crystal	symmetry	functional	ΔEf [eV/atom]
KMn8O16	P-1	r2SCAN+U	-1.9